Simulation summary

1. ZnAlSbTe (R3m): r2SCAN+rVV10, harmonic 1D u_rms(Sb) at 298 K (r2SCAN+rVV10) 0.1007 angstrom